{"compound": "cyclo[CH2CHCHCHCHCH] ring on Si-terminated WSi2(112) (tetragonal phase)", "method": "rev-vdW-DF2", "minimum adsorbate–surface C–Si distance [Å]": 1.96, "longest C-C bond length in the adsorbate [Å]": 1.54}
{"compound": "amorphous SiO2 bearing 4.1 OH groups per square nanometer", "system": "S atom (in CH3O3S; bonded to 3 O and C) of the adsorbed product of the step OH* + MeSO3H → O3SMe* + H2O, 0.69 nm⁻² coverage", "method": "r2SCAN+rVV10", "remark": "one small patch, and a learned potential made the glass; the surface is metastable, as it has a lower form; the product may have lower forms", "shortest S–O bond length [Å]": 1.43, "longest S–O bond [Å]": 1.58, "bond length d(S-C) [Å]": 1.76, "vertical distance above the highest heavy atom of the adsorbate-free surface [Å]": -0.2}